triclinic HfIn2Nb3 (P1, No. 1)
functional: GGA-PBEsol
mean atomic volume: 19.2 A^3/atom